DFT results

Compound	Theory	Remark	Result
Co₀.₈₄Y₀.₁₆ glass	r²SCAN	a learned potential made the glass	density 7.658 g/cm³; mean bond length 2.677 Å; formation energy 0.0305 eV/atom
amorphous Al66Nb34 oxide	r2SCAN with HSE06's shift	a learned potential made the glass	calculated Tauc gap 4.29 eV; refractive index at 633 nm 1.909
amorphous Si66Zr19Mg15 oxynitride with 35% N	r2SCAN+rVV10	a learned potential made the glass	density 3.355 g/cm³; Young's modulus 132 GPa; mean coordination of the cations 4.50; mean bond length 1.867 Å; formation energy -2.37 eV/atom
Zr₀.₆₆Sr₀.₁₈Al₀.₁₆O₁.₇₄ glass	r2SCAN+rVV10	a learned potential made the glass	density 4.931 g/cm³; Young's modulus 118 GPa; mean coordination of the cations 6.10; mean bond length 2.181 Å; formation energy -3.55 eV/atom
Si₀.₅₈Na₀.₂₉Mg₀.₁₃O₁.₄₃₅ glass	r²SCAN	a learned potential made the glass	static dielectric constant 5.88
amorphous Al51Si49 oxynitride with 40% N	r²SCAN	a learned potential made the glass	formation energy -2.196 eV/atom
Sb₀.₂Te₀.₄₃Se₀.₃₇ glass	r2SCAN+rVV10	a learned potential made the glass	density 5.472 g/cm³; Young's modulus 20.7 GPa; mean coordination 2.39; mean bond length 2.714 Å; formation energy -0.0238 eV/atom
amorphous Nb61Zr39 oxide	r²SCAN	a learned potential made the glass	static dielectric constant 23.9